Simulation summary

We ran r2SCAN, from the optical spectrum on Zr7Se12 (P-31m) and found that its Drude plasma energy ħω_p is 2.25 eV.